Calculated properties

| Formula | Space group | Case | Method | Remark | Result |
|---|---|---|---|---|---|
| trigonal scandium zirconium nitride Sc7Zr2N6(2-1-12) surface | P-31m | - | r2SCAN+rVV10 | - | surface energy 1.6 J/m² |
| orthorhombic zinc beryllium sulfide ZnBeS2 | Pmc21 | - | DFT (r2SCAN) | - | formation energy per atom -1.1 eV per atom |
| monoclinic titanium vanadium molybdenum oxide TiV2MoO10 | P21 | element: O | r2SCAN+U | - | E_f(V_O) at the surface 2.90 eV |
| CaTi8O6 | P2/m | - | DFT (r2SCAN) | - | bulk modulus 158 GPa |
| trigonal Li2PtAl2 intermetallic | P-3m1 | (01-13) surface | DFT (r2SCAN) | - | surface energy 0.4 J/m² |
| monoclinic chromium titanium oxide Cr2TiO5 | C2/c | - | r2SCAN+U | - | formation energy per atom -2.7 eV per atom |
| trigonal TaLiTeO6 | P-31c | - | DFT (r2SCAN) | - | shear modulus 26 GPa; elastic modulus (E) 69 GPa |
| monoclinic zirconium tantalum nitride Zr2TaN4 | C2/m | - | DFT (r2SCAN) | - | density 7.87 g/cc; crystal binding energy relative to isolated atoms 7.12 eV per atom; electronic density of states at the Fermi level N(EF) 0.152 per eV per atom |
| orthorhombic magnesium tetraboride(2 1 0) surface | Pnma | - | HSE06, as a correction to r2SCAN+rVV10 | about 1.6 eV less on a face of like energy | HSE06 ionisation potential (IP) for the lowest-energy facet 3.85 eV; depth of the HSE06 conduction band minimum below the vacuum level 3.18 eV |
| hexagonal Rh2ReMoTi2C3(0001) surface | P63mc | - | RPBE | on the second side of (0001), next to Rh | activation barrier Ea for dissociating gaseous H2O on the surface, calculated with the RPBE functional 0.77 eV; RPBE activation energy for H2O* dissociation 0.93 eV; DFT-RPBE transition state energy for dissociative chemisorption of H2O 0.77 eV; DFT-RPBE energy of side-by-side H2O dissociation products 0.10 eV |
| Cu7Au5 | C2/m | (110) surface | DFT (r2SCAN) | - | surface energy 1.3 J/m² |
| tetragonal ZnDyAsO | P4/nmm | - | hybrid DFT (HSE06) | 4f levels left out | computed direct band gap 1.75 eV; computed band gap including spin-orbit coupling 1.65 eV |